Simulation summary

a single Ta adatom at a close-packed step of Nb(110) by DFT-PBEsol -> energy at the step's foot relative to the terrace -1.449 eV
isolated Al adatom on Zn(0001) at an A step (square microfacet) by DFT-PBEsol (remark: the adatom is metastable, as it's lower once it enters or rearranges the surface) -> energy at the step's foot relative to the terrace -0.899 eV
single niobium adatom at the B-type step edge, with its triangular microfacet, on palladium (111) by r2SCAN+rVV10 (remark: the adatom is metastable, as it's lower once it enters or rearranges the surface; the slab's magnetism may be an artefact) -> energy at the step's foot relative to the terrace -1.547 eV
a single Mo adatom at a B step (with a triangular microfacet) of Ti(0001) by RPBE (remark: the adatom is metastable, as it's lower once it enters or rearranges the surface) -> energy at the step's foot relative to the terrace -1.036 eV
a single Sb adatom at a close-packed step of Al(100) by DFT-PBEsol -> energy at the step's foot relative to the terrace -0.063 eV
single Sn adatom at a close-packed step of fcc Co(100) by r2SCAN+rVV10 -> energy at the step's foot relative to the terrace -0.652 eV
single ruthenium adatom at the B-type step edge, with its triangular microfacet, on silver (111) by RPBE (remark: the adatom is metastable, as it's lower once it enters or rearranges the surface) -> energy at the step's foot relative to the terrace -0.720 eV
a single Co adatom at a close-packed step of Rh(100) by DFT-PBEsol -> energy at the step's foot relative to the terrace -0.375 eV
single rhodium adatom at a close-packed step of V(110) by r2SCAN+rVV10 (remark: the adatom is metastable, as it's lower once it enters or rearranges the surface) -> energy at the step's foot relative to the terrace -0.449 eV
a single Ni adatom at a B step (with a triangular microfacet) of Au(111) by DFT-PBEsol (remark: the adatom is metastable, as it's lower once it enters or rearranges the surface) -> energy at the step's foot relative to the terrace -0.812 eV
isolated Ru adatom on Os(0001) at an A step (square microfacet) by RPBE -> energy at the step's foot relative to the terrace -1.240 eV
single cobalt adatom at the B-type step edge, with its triangular microfacet, on nickel (111) by RPBE (remark: the adatom is metastable, as it's lower once it enters or rearranges the surface) -> energy at the step's foot relative to the terrace -0.726 eV